Simulation summary

amorphous In-Zn mixed oxide with a molar In-to-Zn ratio of 1:3, O atom (bonded to 1 In and 3 Zn; 2.93 Å from the defect) at an O vacancy (charge +2; the missing O was bonded to 1 In and 3 Zn; nearest metals Zn at 2.1 Å, Zn at 2.1 Å, In at 2.5 Å, Zn at 2.8 Å and In at 3.3 Å)
functional: r²SCAN
remark: not checked against measurements; a learned potential made the glass; without the cell's charged background, about 0.2 eV higher per unit of positive charge; with the core hole its sign may differ
initial-state O 1s core-level binding energy shift relative to the O average in the defect-free film: 0.21 eV
ΔEB(O 1s, initial state) with respect to the same site in the defect-free cell: -0.02 eV

non-crystalline In–Ga–Zn oxide with [In]:[Ga]:[Zn] = 3:1:1, O atom (bonded to 2 In and 2 Ga; to 2 In and 1 Ga without the defect; 3.44 Å from the defect) at an O vacancy with one H 3.9 Å away (charge -1; as H on metal; the missing O was bonded to 2 In and 1 Zn; the metals nearest to the vacant site are Ga at 1.1 Å, Zn at 1.8 Å, Zn at 2.0 Å, In at 3.3 Å and Zn at 3.4 Å)
functional: LAK on r2SCAN geometries
remark: such values missed their lab check; a learned potential made the glass; it may ionize in a larger cell; metals trap two of the electrons, and in HSE06 such forms are almost never as stable as charge +1
C_Q(¹⁷O): 2.29 MHz

SiO2 on the polar faces of 4H-SiC (model 4), C atom (bonded to 1 H at 1.08 Å, 1 C at 1.55 Å and 2 Si at 1.85 to 1.93 Å; 1.2 Å from the defect's centre; 1.5 Å into the 4H-SiC from the interface at the Si face (0001) of 4H-SiC) at a regular C-C bond with added 2 F (charge 0; 0.4 Å into the 4H-SiC from the interface at the Si face (0001) of 4H-SiC) in a stack
functional: PBEsol ΔSCF on HSE06 geometries
remark: atoms' shifts narrowly missed their lab check; one small model of the interface; a bond of the stack has broken; the named bond stays whole, and another breaks
ΔEB(C 1s) relative to the same atom in the defect-free system: -0.32 eV
initial-state term of ΔEB(C 1s) relative to the same atom in the defect-free model: -0.63 eV
C 1s chemical shift due to final-state effects, relative to the same atom in the defect-free system: 0.31 eV

monoclinic zirconium dioxide [P2₁/c], zirconium-site strontium adjacent to oxygen-site carbon, charge -2, at a 4-fold site of O, C1 symmetry, atom: the defect's C, with 1 O, 3 Zr and 1 Sr as neighbours
functional: r²SCAN
remark: the structure may be metastable in r2SCAN
largest principal self-force constant with all other atoms frozen: 30.2 eV/Å²
intermediate principal value of the onsite force-constant tensor Φii (all other atoms clamped): 16.2 eV/Å²
on-site force constant along the softest direction (all other atoms fixed): 10.9 eV/Å²

c-silicon, selenium substitutional adjacent to a gold substitutional, charge +1, spin 1, about C3v symmetry, nucleus: Si with 4 Si at 2.35 to 2.36 Å, 5.84 Å from the atom with the most spin, mean of 3 alike
functional: HSE
remark: the ground state is unsure; the isotropic part lacks core polarization
²⁹Si isotropic hf coupling (Axx + Ayy + Azz)/3: -5.89 MHz
²⁹Si anisotropic HFCC A_aniso (A∥ = A_iso + 2A_aniso): -1.42 MHz

corundum (aluminum oxide), aluminum-site lanthanum adjacent to aluminum-site gallium, most stable configuration of each charge state
functional: DD-r2SCAN
remark: its two charges lie on unlike sites or axes; not checked against measurements
(+/0) level relative to the valence band maximum: 1.80 eV
dε(+1/0)/dP, referenced to the VBM: -5 meV/GPa
pressure derivative of the (+1/0) level depth below the conduction-band minimum: 55 meV/GPa

C [Fd-3m], Mg on C's site next to Si on C's site, charge -1, spin 1/2, about Cs symmetry, nucleus: C with 4 C at 1.52 to 1.55 Å, 4.33 Å from the atom with the most spin
functional: r2SCAN on HSE06 geometries
remark: in a test radical the isotropic part was over 25% off the all-electron value
carbon-13 contact hyperfine coupling: 19.7 MHz
¹³C anisotropic hyperfine parameter b (A∥ = a + 2b): 1.10 MHz

vacancy-compensated Er-doped Pca2₁ HfO₂, Er on 6.25% of cation sites and vacancies on 1.56% of O sites, Hf₃₀Er₂O₆₃ SQS (one configuration), (001) film strained biaxially by 0%, collective polarization reversal, o-t-o path
functional: r2SCAN+rVV10
remark: not checked against measurements; the tetragonal structure is no minimum here, so the path may pass by others
activation barrier for ferroelectric switching: 70.6 meV per formula unit
energy difference between the reversed and initial states at fixed dopant positions: 16.0 meV per formula unit
spontaneous polarisation along c, taken as half the switched charge: 49.3 μC/cm2

parallel bilayer of MgBr2 on HfSe2 with its upper layer shifted 1/6 of the cell's long diagonal from AbC CaB stacking, sites lettered from the bottom, anions upper-case, strained to a shared lattice, AbC AbC at 1/3
functional: r2SCAN+rVV10
remark: not checked against measurements
bilayer energy minus that of the AbC AbC stacking sequence: 39.18 meV per unit cell
interlayer gap Δz between the interfacial atomic planes: 3.597 Å
potential step (top vacuum minus bottom vacuum): 94.7 mV

amorphous In-Zn oxide (In:Zn = 2:1), Zn atom (bonded to 4 O at 1.95 to 2.07 Å), defect-free, quenched sample 4
functional: r²SCAN
remark: such values missed their lab check; a learned potential made the glass
C_Q (e²qQ/h) of ⁶⁷Zn: 21.2 MHz
asymmetry parameter η of the electric field gradient tensor: 0.82

copper [Fm3̄m], cobalt impurity atom on the (111) facet, stepped (557) surface, unreconstructed, close-packed {100}-faceted steps, 12.4 Å terraces, atomic Co adsorbed at hcp terrace sites 7.6 Å apart parallel to the step
functional: GGA-PBEsol
perpendicular distance d⊥ above the bulk-terminated terrace: 1.73 Å
shortest cobalt-copper distance: 2.32 Å

H⁺ release from aqueous [Y(C₃H₂O₄)(H₂O)₅]⁺ to form dissolved [Y(C₃H₂O₄)(OH)(H₂O)₄], ligand, in any protonation state: malonate
functional: ωB97M-V/SMD//B3LYP-D4 with 12 explicit outer waters plus a DLPNO-CCSD(T) correction found without them
remark: the same calculation in ωB97M-V/SMD missed its lab check; the method's mean absolute error on like measurements is 1.9 log units
acid dissociation exponent at 25 °C: 10.4

zirconium mononitride [Fm3̄m], freestanding 0.23-nm-thick (100)-oriented thin film, 1 monolayer
functional: r²SCAN
remark: magnetic here, unlike the bulk, perhaps spuriously; functionals differ widely on its moments; another spin state competes
largest local magnetic moment on any atom: 0.46 μ_B
minimum local magnetic moment (negative if antiparallel to the largest): -0.05 μ_B
summed site magnetic moments Σm_i per 2-atom cell: 0.41 μ_B

amorphous Ga-Zn oxide (Ga:Zn = 1:2), O atom (bonded to 1 Ga and 2 Zn; 3.04 Å from the defect) at interstitial H (charge -1; as a hydroxyl; nearest metals Zn at 2.4 Å, Zn at 2.4 Å, Zn at 2.4 Å, Zn at 2.7 Å and Ga at 2.9 Å)
functional: HSE06 on r2SCAN geometries
remark: such values missed their lab check; a learned potential made the glass; it may ionize in a larger cell; metals trap two of the electrons, and in HSE06 such forms are almost never as stable as charge +1; includes a lasting rearrangement of the glass
C_Q(¹⁷O): 5.64 MHz

beta-gallium(III) oxide, native oxygen interstitial adjacent to gallium-site titanium, charge -1, on the Ga site with 6 O at 1.94 to 2.07 Å, atom: Ga with 5 O at 1.89 to 1.93 Å, 1.9 Å from the defect
functional: r²SCAN
ground-state q_Bader(Ga): 1.95 e
Δq_Bader(Ga) relative to the pristine bulk: 0.04 e

otherwise H-covered Ge(001)-2×1, reaction PH2* + H* → PH* + H2(g) (elimination from an adsorbed fragment; the group's H leaves with the other site's H) at neighbouring atoms of two dimers in one row (Ge-PH2 and Ge-H), 2.56 nm² cell
functional: RPBE//r2SCAN+rVV10
remark: not checked against measurements; a spin crossing wasn't calculated
E_act: 1.90 eV